Calculated properties

When Hf<sub>3</sub>AuCu<sub>2</sub>Zn<sub>3</sub> [P-62m, #189] is calculated with r2SCAN+SOC (remark: doubtful: it includes the strain energy of another functional's geometry), the formation enthalpy is -0.32 eV/atom.

When substitutional lithium on the aluminum site in titanium aluminum carbide 312 [P6<sub>3</sub>/mmc, #194] (1 in 8) is calculated with r2SCAN+rVV10, the substitutional energy is 1.85 eV.